Calculated properties

When orthorhombic Sn$_{2}$Rh$_{2}$Ba$_{3}$ (#57) is calculated with DFT (r2SCAN), the density of states at the Fermi level is 0.56 per eV per atom. We ran DFT (r2SCAN) on orthorhombic AlIn$_{2}$Au$_{8}$ (#71) (remark: metallic, and in good metals electrons carry most of the heat) and found that its K/G is 4.83, its v$_{l}$ is 2.63 km s⁻¹, its transverse elastic wave velocity v$_{t}$ is 1.06 km s⁻¹, its average elastic wave velocity v$_{m}$ is 1.20 km s⁻¹, its Debye characteristic temperature is 135 K and its κ$_{L}$,min is 0.38 W/m·K. When hexagonal Au$_{6}$Sr$_{2}$Ge$_{3}$ (#189) is calculated with DFT (r2SCAN), the hyperbolic bandwidth is 0.00 eV and the mean ε2 over 800–2500 nm (interband only, no Drude term) is 34. When orthorhombic CuYCaS$_{3}$ (#62) is calculated with DFT (r2SCAN), the nearest-neighbour Cu–S distance is 2.32 Å, the nearest-neighbour Y–S distance is 2.70 Å and the nearest-neighbour Ca–S distance is 2.86 Å. When orthorhombic Cu$_{4}$LaSr$_{2}$O$_{8}$ (#65) is calculated with DFT (r2SCAN), the O 2p orbital occupancy per atom is 5.1 and the centre of gravity of the occupied O 2p states with respect to the Fermi energy is -3.27 eV. When Ce4SiBr6 (Pbam) is calculated with r2SCAN+U, the ΔE$_{f}$ is -1.9 eV/atom. When CoRhIr2 (I-4m2) is calculated with DFT (r2SCAN), the atomic volume is 13 A^3/atom. When tetragonal Pt$_{2}$Sc$_{2}$La$_{2}$O (#139) is calculated with DFT (r2SCAN), the shear modulus G is 27.2 GPa, the Young's modulus is 74.9 GPa, the Poisson's ratio ν is 0.38, the ρ is 8.82 g/cm3, the K is 101 GPa and the A^U is 0.40. We ran DFT (r2SCAN) on monoclinic In$_{2}$AuAg$_{2}$Pd$_{2}$ (#12) and found that its reflectivity for light of wavelength 450 nm is 55 %, its reflectivity for light of wavelength 550 nm is 59 %, its reflectivity for light of wavelength 633 nm is 70 % and its reflectivity for light of wavelength 650 nm is 72 %. When tetragonal AuCsI$_{3}$ perovskite (#139) is calculated with r2SCAN with spin–orbit coupling, the valence-band spin splitting is 0.00 meV, the linear spin-splitting coefficient for holes is 0.00 eV Å, the conduction band spin-splitting energy is 0.00 meV and the CB spin-splitting coefficient α is 0.00 eV Å. We ran DFT (r2SCAN) on tetragonal ZnMgBaSi$_{2}$ (#119) and found that its reflectivity for light of wavelength 450 nm is 51 %, its reflectivity for light of wavelength 550 nm is 49 %, its reflectivity for light of wavelength 633 nm is 46 % and its reflectivity for light of wavelength 650 nm is 46 %. When orthorhombic V$_{4}$HfB$_{2}$ (#65) is calculated with DFT (r2SCAN), the unsigned quadrupole coupling constant (QCC) of B is 0.533 MHz and the B NQR frequency ν$_{NQR}$ (highest line) is 0.266 MHz. We ran DFT (r2SCAN) on orthorhombic Na$_{2}$Ge$_{2}$S$_{5}$ (#63) and found that its ΔE$_{f}$ is -0.8 eV/atom. When cubic Ni$_{5}$S$_{8}$ (#216) is calculated with DFT (r2SCAN), the net magnetic moment μ is 0.0 μB/atom. When orthorhombic ZnAgLa (#44) is calculated with DFT (r2SCAN), the density of states at the Fermi level is 0.60 per eV per atom. We ran DFT (r2SCAN) on tetragonal ZnNb$_{2}$Ta (#99) and found that its shear modulus G is 51.8 GPa, its Young's modulus is 141 GPa, its Poisson's ratio ν is 0.36, its ρ is 10.6 g/cm3, its K is 168 GPa and its A^U is 0.65. We ran r2SCAN+U on tetragonal MoFe$_{3}$Sr$_{4}$O$_{12}$ (#123) and found that its net magnetic moment μ is 0.2 μB/atom. We ran DFT (r2SCAN) on hexagonal Sn$_{2}$Rh$_{3}$Y (#183) and found that its bulk modulus is 134 GPa. When monoclinic GeSeF (#12) is calculated with r2SCAN+rVV10, the electron density-of-states effective mass is 2.0 m0, the N$_{c}$ at room temperature is 7.1e+19 per cm³, the energy separation to the next conduction band is 1.31 eV, the hole effective mass is 0.87 m0, the m*$_{DOS}$,h is 1.1 m0 and the hole effective density of states (Nv) at room temperature is 2.8e+19 per cm³. We ran DFT (r2SCAN) on rhombohedral Li$_{2}$Si (#166) and found that its stiffness coefficient c$_{11}$ is 69.6 GPa, its stiffness coefficient c$_{12}$ is 19.8 GPa, its stiffness coefficient c$_{13}$ is 5.8 GPa, its stiffness coefficient c$_{33}$ is 103 GPa, its stiffness coefficient c$_{44}$ is 22.7 GPa and its stiffness coefficient c$_{14}$ is 1.9 GPa. When Pd2AuIn (P4/mmm) is calculated with hybrid DFT (HSE06), the calculated electronic band gap is 0.0 eV. We ran r2SCAN+rVV10 on tetragonal In$_{2}$FeTe$_{4}$ (#82) and found that its energy above the hull (EAH) is 34 meV atom⁻¹, its cohesive energy per atom is 3.19 eV/atom, its ρ is 5.65 g/cm3 and its formation enthalpy with spin-orbit coupling is -0.290 eV/atom. When monoclinic Ga$_{2}$Pd$_{8}$S (#12) is calculated with DFT (r2SCAN), the atomic volume is 15 A^3/atom. We ran r2SCAN+rVV10 on K4NaI5 (R-3m) and found that its K/G is 1.97, its v$_{l}$ is 2.74 km s⁻¹, its transverse elastic wave velocity v$_{t}$ is 1.51 km s⁻¹, its average elastic wave velocity v$_{m}$ is 1.68 km s⁻¹, its Debye characteristic temperature is 145 K and its κ$_{L}$,min is 0.27 W/m·K.